{"compound": "amorphous InGaZnO4", "system": "O atom (bonded to 1 In, 1 Ga and 2 Zn; 3.93 Å from the defect) at interstitial H (charge +1; as a hydroxyl; nearest metals Ga at 2.5 Å, Zn at 2.5 Å, Zn at 2.7 Å, Ga at 2.7 Å and Ga at 2.8 Å)", "method": "LAK on r2SCAN geometries", "remark": "such values missed their lab check; a learned potential made the glass; includes a lasting rearrangement of the glass", "nuclear quadrupole coupling constant C_Q of ¹⁷O [MHz]": -2.97}